| Crystal | Symmetry | Method | Unscreened Drude plasma energy [eV] | Smallest principal Drude plasma energy ħω_p [eV] | −ε_1/ε_2 at 633 nm | Opaque-surface solar absorptance α_sol [%] | VLT (10 nm film) [%] | Spectral width of the hyperbolic regime [eV] |
|---|---|---|---|---|---|---|---|---|
| Pd4Au4Bi | I4/mmm | DFT-r2SCAN | 4.42 | 4.13 | 0.46 | 34 | 26 | 0.00 |